Simulation summary

## a Si dangling bond (backed by three Si) near the interface of SiO2 on Si0.75Ge0.25(001) strained to Si, 0.8 Å into the Si0.75Ge0.25 from interface 2, total charge -1, reaction: Si-H → bare Si + H in a nearby bond
HSE06 hybrid DFT results
remark: one path at one site in one model; this method missed its lab check
energy of the transition state relative to the neutral passivated site alone and an electron at the conduction edge of Si0.75Ge0.25: 2.47 eV